Mg2PtAg3O6 [C2/m], (010) surface, 13.8 Å film by DFT-LDA -> work function Φ 5.13 eV
BaGaPt [P213, no. 198], (001) surface, film thickness 6.8 Å by DFT (r2SCAN) -> work function Φ 2.78 eV
CaPd2Sn, (001) film, slab thickness of about 11 Å, indexed in the ordered cell, Ca atoms nearest the surface replaced with Sr by N12 -> work function Φ 2.10 eV
P2YZr [R-3m, no. 166], (10-10) surface, film thickness 11.0 Å by DFT (r2SCAN) -> work function Φ 3.83 eV